Task: estimate the result of a mean-field microkinetic model on rev-vdW-DF2 (worse than guessing on published processes) for thermal ALD of Cu on Cu(111) from Cu(P(CH3)3)Cp, then chd (doses: 10 Pa for 2 s then 100 Pa for 10 s, with 5 s purges, chd: 1,3-cyclohexadiene) (remark: this model missed its lab check; the precursor already loosens a ligand as it lands; the model has no sink for the precursor's carbon, so any that stays limits growth; no growth of Cu, with solid C favoured; that may be false, as this functional puts deposition too far uphill).
Answer: net growth per cycle (GPC) of Cu at 200 °C 0.00 atoms/nm² and net growth per cycle (GPC) of Cu at 300 °C 0.0074 atoms/nm²